1. Mn2IrN (P-6m2), (11-20) surface, 9.2 Å film: HSE06 (remark: doubtful) E_vac − E_F 4.1 eV
2. Fe1 Nb2 S6, two-dimensional crystal: r2SCAN E_vac − E_F 5.6 eV
3. Ni2 Pt1 Zr2 (P4/mbm), (100) slab, 10.3 Å slab: PBEsol E_vac − E_F 3.8 eV
4. Ba1 Rh2 Zn2 (I4/mmm), (100) slab, 9.0 Å slab: r2SCAN E_vac − E_F 3.6 eV
5. Ca1 Ge1 Pt2 Si1 (P4/nmm), (100) slab, 8.5 Å slab: vdW-DF3-opt2 E_vac − E_F 4.4 eV
6. Ge1 Hf1 Mo1 (Pnma), (001) slab, 4.1 Å slab: PBEsol E_vac − E_F 4.5 eV
7. C1 Hf2 In1 (R3m), (11-20) slab, 9.8 Å slab: r2SCAN E_vac − E_F 3.4 eV
8. Ag1 W3 (Immm), (010) slab, 4.4 Å slab: PBEsol E_vac − E_F 4.5 eV